First-principles data

At the optB88-vdW//r2SCAN+rVV10 level, the reaction SiMe2(NMe2)2 → SiMe2(NMe2)* + NMe2* (SiMe2(NMe2)2 = bis(dimethylamino)dimethylsilane) on bare Mo(110) (1.12 nm² cell) (remark: not checked against measurements) shows a ΔE, separated reactants → adsorbed products of -2.16 eV.

At the a collision-limit estimate on r2SCAN-D4//PBE0-D3(BJ) level, the gas-phase reaction Co(nacnac)2 → Co(nacnac) + nacnac (nacnac: N,N'-dimethyl-2,4-pentanediiminato) (remark: not checked against measurements) shows an upper-limit estimate of log10(k<sub>∞</sub> / s⁻¹) at T = 200 °C of -24.8, an upper-limit estimate of log10(k<sub>∞</sub> / s⁻¹) at T = 300 °C of -16.7 and an upper-limit estimate of log10(k<sub>∞</sub> / s⁻¹) at T = 400 °C of -11.0.

At the hybrid DFT (HSE06) level, polar orthorhombic (Pca21) Hf0.5Zr0.5O2 with Y on 12.5% of the cation sites and Nb on 12.5% of the cation sites (stress-free, one quasi-random Hf12Zr12Y4Nb4O64 cell, single domain, axis 1 the long one and 3 along the polarization as counted from fluorite) (remark: not checked against measurements) shows a piezoelectric strain constant d<sub>33</sub> of -2.4 pm/V, a piezoelectric strain constant d<sub>31</sub> of -10.3 pm/V, a piezoelectric strain constant d<sub>32</sub> of -2.4 pm/V, a piezoelectric strain constant d<sub>15</sub> of -6.7 pm/V, a piezoelectric strain constant d<sub>24</sub> of 7.8 pm/V and a d<sub>33</sub>,f of a substrate-clamped film along the c axis of -5.01 pm/V.

At the HISS level, interstitial O in amorphous In-Ga oxide (In:Ga = 3:1) (at a site where it rests at charge 0 as a peroxide ion, with O bonded to In at 2.12 Å, In at 2.13 Å, In at 2.63 Å, and O bonded to In at 2.16 Å, In at 2.41 Å, In at 2.54 Å, Fermi level at the conduction band minimum, against ½O2) (remark: a learned potential made the glass; not checked against measurements, and a related check on crystals missed; one site in one model) shows a formation energy of the defect in the 0 charge state of 0.72 eV and a formation energy of the defect in the -2 charge state of -1.13 eV.

At the B2GP-PLYP-D3(BJ)//ωB97X-D3(BJ) level, gaseous Se(SiMe3)⁺ (triplet, cation of: (trimethylsilyl)selenium) (remark: the singlet is spin-contaminated, so the true gap is probably about twice this) shows an E(singlet) − E(triplet) of 0.43 eV.

According to rev-vdW-DF2, an ordered monolayer of the amine C8H19N (R-NH2 → RNH2*, R = octyl) on bare (001)-oriented monoclinic WO<sub>3</sub> surface (grafting density 1.84 molecules/nm², 1 per simulation cell) has a number of gauche dihedrals in the tail chains of 0 per cell, a mean number of adsorbate–substrate bonds of 1 per molecule and a molecule–substrate bond length d(N–W) of 2.35 Å.

At the scalar-relativistic r2SCAN level, the carbon–bismuth neutral-atom pair in isolation (unrestricted formalism, lowest electronic state obtained) shows a ⟨S²⟩ at 0.5 Å of 0.75, a ⟨S²⟩ at 0.6 Å of 0.75, a ⟨S²⟩ at 0.7 Å of 0.75, a ⟨S²⟩ at 0.8 Å of 0.75, a ⟨S²⟩ at 0.9 Å of 0.75 and a ⟨S²⟩ at 1 Å of 0.75.

At the ωB97M-V//ωB97X-D3(BJ) level, the gas-phase dissociation of the loosely bound HfF<sub>4</sub>(NH<sub>3</sub>)⁻ complex into HfF<sub>3</sub>(NH<sub>3</sub>)⁻ and F (remark: not checked against measurements; the ion is at best metastable; a dipole-bound anion wouldn't show in this basis) shows a dissociation energy (T = 0 K) of 5.99 eV.

At the r2SCAN+rVV10 level, iPrOH adsorbed on hydroxylated α-Al2O3(0001), with 15.3 bridging OH per nm² (intact molecule, surface coverage 0.73 nm^-2) (remark: not checked against measurements) shows an adsorption energy (negative if bound) of -0.82 eV.

According to ωB97X-D3(BJ), gaseous AlH2(PH3) (name: dihydrido(phosphine)aluminium) has a ZPE of 1.074 eV, a lowest harmonic vibrational frequency of 164 cm⁻¹ and a highest harmonic vibrational frequency of 2528 cm⁻¹.

According to PBE0-D3(BJ) on r2SCAN+rVV10 geometries, the reaction Si-N + HF → Si-F + H-N of one molecule with one Si-N bond in Si<sub>3</sub>N<sub>4</sub> with an amorphous structure (attack at the Si of one SiN4 unit, 1.66 Å bond picked for low final-state energy, leaving N shared by 2 Si with a bridging angle of 113°) (remark: the same calculation in r2SCAN+rVV10 missed its lab check on reaction energies; a learned potential made the glass; the molecule splits at another bond first; the attacked bond doesn't fully break) has a ΔE<sub>rxn</sub> (vs. free molecule + empty glass, negative = favourable) of -1.94 eV.

At the rev-vdW-DF2//r2SCAN+rVV10 level, the etch step *IrF4 + *F → IrF5(g) (the Ir is an adatom, and takes F from the terrace) on (111) surface of iridium carrying 8.8 F per nm² on the terrace (simulation cell with a 1.02 nm² cross-section parallel to the surface) (remark: not checked against measurements; its electronic state is in doubt; the open-shell product is less sure) shows an overall energy barrier, desorption included (largest energy rise from any state to any later state) of 3.39 eV.

At the PBEsol ΔSCF on HSE06 geometries level, a Si atom (bonded to 4 O at 1.60 to 1.65 Å; 2.5 Å into the amorphous SiO2 from the Si/SiO2 interface at the channel's lower face) in a stack of HfO<sub>2</sub>/SiO<sub>2</sub> (IL)/Si(001) (remark: atoms' shifts narrowly missed their lab check; one small model of the interface; the frozen core made Si's shifts 12% too large in test molecules; includes this model's interface dipole) shows a ΔBE(Si 2p) vs. the mean in the Si interior of 2.90 eV, an initial-state Si 2p core-level shift with respect to the average line position in the Si interior of 1.03 eV and a final-state contribution to the Si 2p core-level shift relative to the mean line inside the silicon of 1.87 eV.

According to HISS, F on O's site in amorphous Ga-Zn oxide (Ga:Zn = 5:1) (at an O site originally bonded to Ga at 1.79 Å, Ga at 1.88 Å, Ga at 1.91 Å) (remark: a learned potential made the glass; not checked against measurements; one site in one model) has a reaction energy E<sub>r</sub> for occupying the vacant O site from ½F<sub>2</sub> (charge state going from 0 to +1, electron chemical potential at the CBM, negative if downhill) of -2.08 eV.

At the DFT (r2SCAN) level, an As dangling bond (backed by one As, one Ga and one In) near the interface of Al2O3 on As-terminated In0.5Ga0.5As(001) (1.3 Å into the In0.5Ga0.5As from interface 2, the lower As-terminated (001) face of In0.5Ga0.5As against Al2O3, Fermi level at the VBM of In0.5Ga0.5As, against H2 molecules) (remark: one site in one model; not checked against measurements) shows a defect formation energy from the H-passivated site, charge state -1 of 0.28 eV.

At the DFT (r2SCAN) level, an O atom (bonded to 3 In; 1.61 Å from the defect) at interstitial H (charge -1; as a hydroxyl; nearest metals In at 2.6 Å, In at 2.6 Å, In at 2.8 Å, In at 2.9 Å and In at 3.0 Å) in amorphous In-Ga-Zn oxide (In:Ga:Zn = 10:1:1) (remark: such values missed their lab check; a learned potential made the glass; it may ionize in a larger cell; metals trap two of the electrons, and in HSE06 such forms are almost never as stable as charge +1; includes a lasting rearrangement of the glass) shows a ¹⁷O QCC (C_Q) of 2.52 MHz and a quadrupolar asymmetry of 0.46.